Relaxed structures from a DFT study of the gas-phase protolysis Mo(CH2CHCH2)Cp(CO)2 + HBr → MoCpBr(CO)2 + CH3CHCH2

They can include metastable forms and fragments. Learned potentials proposed many of the starting structures.

A free molecule (1 Br, 7 C, 5 H, 1 Mo and 2 O atoms, singlet), relaxed in ωB97X-D3(BJ):
16
pbc="F F F"
Mo 0.577 -0.102 -0.648
Br 2.957 -0.061 -1.22
C -0.456 -0.94 1.213
H -0.68 -2.001 1.326
C -1.308 0.039 0.62
H -2.296 -0.137 0.197
C -0.634 1.294 0.701
H -1.019 2.252 0.352
C 0.591 1.097 1.419
H 1.336 1.863 1.634
C 0.7 -0.27 1.732
H 1.545 -0.746 2.231
C -0.2 0.694 -2.263
O -0.695 1.144 -3.197
C -0.014 -1.625 -1.734
O -0.404 -2.503 -2.363

A free molecule (1 Br, 7 C, 5 H, 1 Mo and 2 O atoms, triplet), relaxed in ωB97X-D3(BJ):
16
pbc="F F F"
Mo 0.139 -0.818 -0.218
Br 2.089 -2.15 -0.898
C -0.866 1.28 -0.282
H -1.848 1.425 -0.73
C -0.611 0.963 1.077
H -1.365 0.823 1.852
C 0.805 0.872 1.258
H 1.322 0.66 2.193
C 1.412 1.131 -0.003
H 2.481 1.106 -0.209
C 0.389 1.388 -0.959
H 0.535 1.638 -2.009
C -1.098 -1.511 -1.639
O -1.832 -1.82 -2.461
C -0.567 -2.149 1.108
O -0.985 -2.837 1.921

The products' complex (1 Br, 10 C, 11 H, 1 Mo and 2 O atoms, singlet), relaxed in ωB97X-D3(BJ):
25
pbc="F F F"
Mo -0.31 -0.378 0.193
C -0.39 2.626 -1.567
H 0.605 2.459 -2.004
H -0.514 3.714 -1.437
C -0.546 1.974 -0.214
H -1.509 2.159 0.269
C 0.537 1.682 0.625
H 0.424 1.783 1.707
H 1.551 1.791 0.224
C -0.22 -2.523 0.989
H -1.115 -3.126 1.134
C 0.425 -1.738 1.989
H 0.059 -1.588 3.003
C 1.561 -1.116 1.427
H 2.247 -0.447 1.944
C 1.646 -1.522 0.061
H 2.445 -1.259 -0.631
C 0.55 -2.413 -0.207
H 0.371 -2.951 -1.138
C -2.128 -0.662 -0.6
O -3.148 -0.891 -1.059
C 0.147 -0.134 -1.725
O 0.379 -0.077 -2.847
Br -1.915 0.343 2.154
H -1.152 2.296 -2.289
